{"formula": "bare Ta(110)", "case": "C atom (in C3H9Si; bonded to 3 H and Si) of reacted SiHMe3 (split into C3H9Si (on Ta) and H (on Ta)), coverage 0.81 per nm²", "xc": "r2SCAN on r2SCAN+rVV10 geometries", "remark": "other products may be lower", "net Bader charge of the carbon atom in the ground state [e]": -0.74, "Bader charge on C in the core-hole state, including the charge of the hole [e]": -1.41, "Bader electrons gained by the adsorbate upon core-hole creation (overestimates the charge transfer)": 0.53}